Within r²SCAN, rutile TiO2 in P42/mnm is found to have a G-modulus of 121 GPa and a modulus of elasticity of 309 GPa. Experiment gives it a shear modulus of 112.04 GPa (rutile, single crystal, 298 K, Hill average from single-crystal constants, ultrasonic pulse) and a Young's modulus of 293 GPa (rutile).
ordered In<sub>0.875</sub>Al<sub>0.125</sub>Sb in F-43m, No. 216 was studied in r2SCAN+rVV10, where its G-modulus equals 23 GPa and its modulus of elasticity equals 60 GPa.
zircon-type CrYO<sub>4</sub> was studied in r2SCAN+U, where its G-modulus equals 50 GPa and its modulus of elasticity equals 134 GPa.
Cd4ZnS5 in R3m was studied in r2SCAN+rVV10, where its G-modulus equals 18 GPa and its modulus of elasticity equals 49 GPa.
Within r²SCAN, intermetallic BaAuSn in Imm2, No. 44 is found to have a G-modulus of 26 GPa and a modulus of elasticity of 66 GPa.
LaCuO3 in R-3c was studied in r²SCAN, where its G-modulus equals 69 GPa and its modulus of elasticity equals 184 GPa.
VMnSbO<sub>6</sub> in P2<sub>1</sub>/c, No. 14 was studied in r2SCAN+U, where its G-modulus equals 69 GPa and its modulus of elasticity equals 175 GPa.
Within r2SCAN+rVV10, SnGa<sub>4</sub>Sb<sub>2</sub>S in I-42m, No. 121 is found to have a G-modulus of 33 GPa and a modulus of elasticity of 81 GPa.
AlZnPSe in Pmn2<sub>1</sub>, No. 31 was studied in r2SCAN+rVV10, where its G-modulus equals 40 GPa and its modulus of elasticity equals 102 GPa.
Within r²SCAN, Mn3Al5 in P4/mmm is found to have a G-modulus of 61 GPa and a modulus of elasticity of 155 GPa.
intermetallic HfTi<sub>2</sub> in P6/mmm, No. 191 was studied in r²SCAN, where its G-modulus equals 65 GPa and its modulus of elasticity equals 161 GPa.
Within r2SCAN+rVV10, NdScCl<sub>3</sub> (neodymium scandium chloride) in C2/m, No. 12 is found to have a G-modulus of 16 GPa and a modulus of elasticity of 41 GPa.
Within r2SCAN+U, orthoferrite SmFeO3 in Pnma is found to have a G-modulus of 88 GPa and a modulus of elasticity of 228 GPa.
Within r2SCAN+rVV10, Li2HgBi in I4/mmm is found to have a G-modulus of 17 GPa and a modulus of elasticity of 44 GPa.
KNbAs2O8 in P21/c was studied in r²SCAN, where its G-modulus equals 17 GPa and its modulus of elasticity equals 42 GPa.
Within r2SCAN+U, Ag<sub>2</sub>Cu<sub>2</sub>O<sub>3</sub> (silver copper oxide) in I4<sub>1</sub>/amd, No. 141 is found to have a G-modulus of 18 GPa and a modulus of elasticity of 53 GPa.